Q: What does r²SCAN+SOC give for P substituting for C in Ta3AlC2 (space group P63/mmc) (1 in 16) (remark: doubtful: it includes the strain energy of another functional's geometry)?
A: The substitutional energy is 2.56 eV.

Task: estimate the r²SCAN result for I substituting for Se (site 1 of 3) in Cd7ZnS5Se3 (space group P3m1) (1 in 9).
Answer: unit-cell parameter a 4.191 angstrom, length of lattice vector c 27.78 angstrom, mean dopant–neighbour distance over the 4 closest atoms 3.015 angstrom and change in cell volume per atom 1.949 %

Task: estimate the r²SCAN result for the point defect V_{N}[0] in HfZrSnN (space group P-6m2) (32-atom simulation cell, with respect to the elemental phases) (remark: doubtful).
Answer: energy of formation 3.58 eV

Task: estimate the MACE-MPA-0 (machine-learned potential) result for Ti5In (space group Amm2) (remark: without LO-TO splitting).
Answer: maximum zone-center phonon frequency (no LO-TO splitting) 221 cm⁻¹

Q: What does N12 give for the point defect Hf_{Sc} in Sc4RuIr3 (space group I4/mmm) (sublattice concentration 1/16)?
A: The DOS within ~0.4 eV of EF is 0.283 states/eV per atom.

Q: What does HSE06 give for ordered In0.5Ga0.5P0.5As0.5 (space group P-4m2)?
A: The calculated largest gap near EF is 1.227 eV and the calculated gap between the highest occupied and lowest unoccupied levels is 1.227 eV.

Q: What does r²SCAN give for Ni2SnSb (space group Pbcm)?
A: The ΔEf is -0.25 eV per atom.

Q: What does HSE06 give for a freestanding sheet of In2PbF4 (space group I4/mmm) (2 ML)?
A: The calculated E_gap is 1.59 eV.

Q: What does MACE-MPA-0 (machine-learned potential) give for K2Na2PdPtAs4 (space group C2/m)?
A: The ΔEf is -0.49 eV per atom.

Q: What does PBEsol give for the point defect Si_{Sn}[0] (next to 1 C) in Sn2Si4C3Ge3 (space group Pm) (24-atom simulation cell, with respect to the elemental phases)?
A: The energy of formation is -0.83 eV.

Q: What does LDA give for the (100) surface of La3Si2C2 (space group I4/mmm) (9.5 Å thin film)?
A: The WF is 3.39 eV.

Task: estimate the r²SCAN result for the point defect V_{Rh}[0] in CaMg2Rh (space group Pnma) (32 atoms per supercell).
Answer: average displacement of first-nearest-neighbor atoms away from the defect site 0.071 angstrom and largest atomic shift in the host crystal 0.095 angstrom